Simulation summary

| formula | space group | case | functional | remark | result |
|---|---|---|---|---|---|
| BInNP | P3m1, No. 156 | - | SCAN | - | volume 14 Å³/atom |
| epsilon-InSe | P-6m2, No. 187 | - | r2SCAN+rVV10 | - | volume 29 Å³/atom |
| BiIn2SbSe3Te3 | - | two-dimensional crystal | HSE06@PBE | doubtful | IP 5.9 eV |
| CaLaNi2O6 | Fm-3m, No. 225 | - | r2SCAN meta-GGA | - | maximum local spin moment 0.672 μB |